Formula; Symmetry; Case; Functional; Remark; Result
trigonal ordered Mg2Sn0.5Si0.5O4; P3m1, #156; in the Mg4GeSiO8 lattice; DFT-PBEsol; -; "frequency of the lowest Γ-point optical mode (negative values denote imaginary frequencies) 99.31 cm^-1; ε∞ (isotropic average) 3.228; mean long-wavelength refractive index 1.797; ne − no 0.051"
InAlN2; P3m1; -; DFT-PBE; -; atomic volume 13 Å^3/atom
VNbSe4; Cmmm; +2% biaxial strain in the (001) plane; CHGNet 0.3.0 (machine-learned potential); -; atomic volume 23 Å^3/atom
cubic MnS2; Pa-3, #205; -; DFT-PBEsol; -; atomic volume 13 Å^3/atom
CaF2-type NiSi2; -; -; rSCAN; -; "average DOS within approximately ±0.2 eV of the Fermi level 0.272 states/eV per atom; average band velocity magnitude at EF 6.680 10⁵ m/s"
hexagonal close-packed Ir; -; -1.5% equibiaxial strain in (11-20); DFT-PBE; -; "average DOS within approximately ±0.2 eV of the Fermi level 1.194 states/eV per atom; E_strained − E_unstrained 13.85 meV per atom; average in-plane normal stress (+ tensile, − compressive) -10.45 GPa"
cuprostibite (Cu2Sb); -; -; r2SCAN+rVV10; -; average DOS within approximately ±0.2 eV of the Fermi level 0.270 states/eV per atom
cubic Sn2ScIn; Fm-3m, #225; -; DFT-PBEsol; doubtful: it includes the strain energy of another functional's geometry; E_f -0.1 eV/atom
B2 ScAl; Pm-3m, #221; +1.2% equibiaxial strain in (001); DFT (r2SCAN); -; "average DOS within approximately ±0.2 eV of the Fermi level 0.385 states/eV per atom; average band velocity magnitude at EF 4.984 10⁵ m/s; E_strained − E_unstrained 1.127 meV per atom; average in-plane normal stress (+ tensile, − compressive) 0.810 GPa"
NiAl7; C2/m; -; EAM (force field); -; atomic volume 15 Å^3/atom
cubic AgWO3; Pm-3m, #221; -; DFT (r2SCAN); -; atomic volume 12 Å^3/atom
cubic ordered ZnTe0.25Se0.75; P-43m, #215; -; MACE-MPA-0 (machine-learned potential); without LO-TO splitting; highest optical phonon frequency at Γ 186 cm^-1
orthorhombic TaIrSi2; Pmn21, #31; +1.5% equibiaxial strain in (001); PET-OMat-S (machine-learned potential); -; "E_strained − E_unstrained 6.419 meV per atom; average in-plane normal stress (+ tensile, − compressive) 4.611 GPa"
trigonal Cd6S3SeTe2; P3m1, #156; +3% equibiaxial strain in (11-20); DFT-PBEsol; -; "E_strained − E_unstrained 11.25 meV per atom; average in-plane normal stress (+ tensile, − compressive) 2.249 GPa"
trigonal In3Al2BN6; P31m, #157; +1% strain along [0001], no Poisson relaxation; PBE0@PBE; -; calculated minimum vertical band gap 2.376 eV
rhombohedral PbCdSnTe4; R3m, #160; -; rev-vdW-DF2; -; atomic volume 31 Å^3/atom